{"formula": "TlO4Br (001)", "sg": "Pnma, #62", "case": "t_film = 11.4 Å", "xc": "r2SCAN", "average nearest-neighbor distance [Å]": 1.838, "distance between the top and bottom atomic planes of the slab [Å]": 10.53, "shortest interatomic distance d_min [Å]": 1.617}
{"formula": "La5BaSb6 (010)", "sg": "C2/m, #12", "case": "t_film = 20.8 Å", "xc": "PBEsol", "remark": "doubtful: the cells may differ in a second way, such as a distortion that only some of them made, so their differences needn't come from the stated change", "E_surf [J/m²]": 0.9}
{"formula": "Rh8Sn", "sg": "I4/mmm", "case": "(100) surface, 8.1 Å film", "xc": "LDA", "DOS within ~0.2 eV of E_F [states/eV per atom]": 1.793}
{"formula": "Zn2La3Sr (101)", "sg": "P4/mmm, #123", "case": "t_film = 10.9 Å", "xc": "PBEsol", "vacuum work function [eV]": 3.1}